[PET-OMAD-S (machine-learned potential)] Sn3SSeTe (C2/m), 57% unlike-species pairs, C2 ordering: transverse sound velocity vt of the polycrystalline aggregate = 1.938 km/s, Debye temperature from elastic constants = 215.0 K
[r2SCAN] EuCo4P3 (P4/mmm), in the unit cell of EuCu4P3: transverse sound velocity vt of the polycrystalline aggregate = 2.830 km/s, Debye temperature from elastic constants = 372.8 K
[PET-MAD-S 1.6 (machine-learned potential)] Nb2MoAl (Pm-3m): transverse sound velocity vt of the polycrystalline aggregate = 2.749 km/s, Debye temperature from elastic constants = 358.7 K
[PBEsol] TiIr2 (Pnma): transverse sound velocity vt of the polycrystalline aggregate = 3.028 km/s, Debye temperature from elastic constants = 413.4 K
[PBEsol] Mo2FePt9 (P4/mmm) (remark: doubtful): transverse sound velocity vt of the polycrystalline aggregate = 2.428 km/s, Debye temperature from elastic constants = 329.8 K
[PBEsol] TiCu2Al (P4/mmm): transverse sound velocity vt of the polycrystalline aggregate = 3.241 km/s, Debye temperature from elastic constants = 454.0 K
[r2SCAN] TiV2W (Immm): transverse sound velocity vt of the polycrystalline aggregate = 2.691 km/s, Debye temperature from elastic constants = 366.3 K
[r2SCAN] VIr4Fe3 (I4/mmm) (remark: not the ground state; doubtful): transverse sound velocity vt of the polycrystalline aggregate = 2.526 km/s, Debye temperature from elastic constants = 353.9 K
[SevenNet-0 (machine-learned potential)] ordered Zn0.75Hg0.25Se (Fmm2), chemically ordered, Amm2: transverse sound velocity vt of the polycrystalline aggregate = 1.732 km/s, Debye temperature from elastic constants = 197.3 K
[PBEsol] ordered SrNi2Mg1.5Zn1.5 (P6/mmm): transverse sound velocity vt of the polycrystalline aggregate = 2.585 km/s, Debye temperature from elastic constants = 326.9 K
[PET-OMAD-S (machine-learned potential)] CsCaBiBr6 (P-31c): transverse sound velocity vt of the polycrystalline aggregate = 0.769 km/s, Debye temperature from elastic constants = 74.29 K
[PBEsol] CrB-type YGe: transverse sound velocity vt of the polycrystalline aggregate = 3.114 km/s, Debye temperature from elastic constants = 366.1 K